DFT results

Q: What does r2SCAN+rVV10 give for C14H12CuN4O4 (space group P21/c)?
A: The hole eff. mass (3° from [10−1]) is 21 m0.